DFT results

* 4H-silicon carbide [P6_3mc], H_i–H_i complex, charge-state-specific ground-state geometry: DD-r2SCAN (remark: the pair may not be bound; not checked against measurements) (0/2-) transition level above the valence band 2.90 eV, pressure dependence of the (0/-2) level above EV, d(ET − EV)/dP 4 meV/GPa, ∂(E_CBM − ε(0/-2))/∂P -1 meV/GPa
* Zr on Mo's site in free-standing monolayer 2H-MoS2: r2SCAN+rVV10 (remark: such values missed their lab check) (-/2-) double acceptor level above the valence band 1.69 eV, (-/2-) double acceptor level below the conduction band 0.08 eV, vacuum-referenced (-1/-2) charge transition level -4.47 eV
* ferroelectric orthorhombic hafnium oxide, C_Hf: r2SCAN with HSE06 band edges (remark: a charge may not be stable; the host's gap may be too narrow) (2-/3-) triple acceptor level above the valence band 4.77 eV, (2-/3-) triple acceptor level below the conduction band 1.31 eV
* Se_W in free-standing monolayer 2H-WSe2 under 2% biaxial tensile strain: rev-vdW-DF2 (remark: such values missed their lab check) (+/0) donor level above the valence band -0.07 eV, (+/0) donor level below the conduction band 1.43 eV, vacuum-referenced (+1/0) charge transition level -5.47 eV, (0/-) acceptor level above the valence band 1.18 eV, (0/-) acceptor level below the conduction band 0.18 eV, vacuum-referenced (0/-1) charge transition level -4.22 eV
* monoclinic InGaZnO4 (IGZO) [P2/m], Au_Ga, ordered cation sublattice, most stable configuration taken separately for each charge state: DD-r2SCAN (remark: not checked against measurements) (+/0) donor level above the valence band 1.22 eV, pressure dependence of the (+1/0) level above EV, d(ET − EV)/dP -9 meV/GPa, ∂(E_CBM − ε(+1/0))/∂P 32 meV/GPa
* β-silicon nitride [P6_3/m], Sb_N, at the N site with 3 Si neighbors (average distance 1.74 Å), spin moment 1 μB in the -1 charge state and 0 μB in the -2 charge state, with the -2 charge state in a metastable structure: hybrid DFT (HSE06) (remark: it has rearranged away from the named sites; one charge is never the lowest (negative U)) (-/2-) double acceptor level above the valence band 4.55 eV, (-/2-) double acceptor level below the conduction band 1.22 eV
* m-zirconia, Zr_i, charge-state-specific ground-state geometry: hybrid DFT (HSE06) (remark: a doubtful state; not checked against measurements) (4+/3+) transition level above the valence band 2.94 eV, pressure dependence of the (+4/+3) level above EV, d(ET − EV)/dP -15 meV/GPa, ∂(E_CBM − ε(+4/+3))/∂P 11 meV/GPa
* orthorhombic HfZrO4 (HZO) [Cmmm], Cr_i: r2SCAN with HSE06 band edges (remark: a lower state may be missing; less sure for a partly filled d or f shell; an unsure finite-size correction; the carriers may be the host's own; a charge may not be stable; the host's gap may be too narrow) (5+/4+) transition level above the valence band 0.35 eV, (5+/4+) transition level below the conduction band 4.94 eV
* substitutional defect Hf_W in an unsupported 2H-WS2 sheet one monolayer thick: r2SCAN+rVV10 with spin–orbit coupling (remark: such values missed their lab check) (0/-) acceptor level above the valence band 0.54 eV, (0/-) acceptor level below the conduction band 1.17 eV, vacuum-referenced (0/-1) charge transition level -5.18 eV, (-/2-) double acceptor level above the valence band 1.55 eV, (-/2-) double acceptor level below the conduction band 0.16 eV, vacuum-referenced (-1/-2) charge transition level -4.17 eV
* an extra Cu atom in amorphous Ta3N5, mean over cells' lowest sites: DFT (r2SCAN) (remark: not checked against measurements; a learned potential made the glass) (2+/+) double donor level above the valence band 0.47 eV
* wurtzite indium nitride [P6_3mc], Co_i: r2SCAN with HSE06 band edges (remark: an unsure finite-size correction; a lower state may be missing; less sure for a partly filled d or f shell; a charge may not be stable; this method missed its lab check) (3+/2+) triple donor level above the valence band 0.06 eV, (3+/2+) triple donor level below the conduction band 0.62 eV
* α-alumina [R-3c], Rh_i, M_tot = 0 μ_B at q = -1, M_tot = 1 μ_B at q = -2: DD-r2SCAN (remark: the same atoms are lower as another defect) (-/2-) double acceptor level above the valence band 8.82 eV, (-/2-) double acceptor level below the conduction band 1.33 eV
* an adatom of Se on free-standing monolayer 1T-HfSe2: dielectric-dependent range-separated hybrid r2SCAN (remark: a charge is only barely stable; such values missed their lab check) (2+/0) transition level above the valence band 0.05 eV, (2+/0) transition level below the conduction band 2.00 eV, vacuum-referenced (+2/0) charge transition level -6.44 eV